β-Si3N4, magnesium substituting for silicon, charge -1, spin 1/2, about Cs symmetry, nucleus: N with 2 Si at 1.74 Å and 1 Mg at 2.01 Å, with the most spin by DD-PBE0 on HSE06 geometries => a_iso(¹⁴N) 23.1 MHz, ¹⁴N dipolar HFCC A_dip (A∥ = A_iso + 2A_dip) 36.0 MHz, ¹⁴N quadrupole coupling constant e²qQ/h 4.97 MHz, spin-up minus spin-down electron count in the atom's Voronoi cell 0.743 electrons
sinoite (Si2N2O), copper substituting for silicon, charge 0, spin 3/2, about C1 symmetry, nucleus: N with 2 Si at 1.71 Å and 1 Cu at 1.88 Å, 1.88 Å from the atom with the most spin by DD-PBE0 on HSE06 geometries => a_iso(¹⁴N) 14.7 MHz, ¹⁴N dipolar HFCC A_dip (A∥ = A_iso + 2A_dip) 5.86 MHz, ¹⁴N quadrupole coupling constant e²qQ/h 2.26 MHz, spin-up minus spin-down electron count in the atom's Voronoi cell 0.435 electrons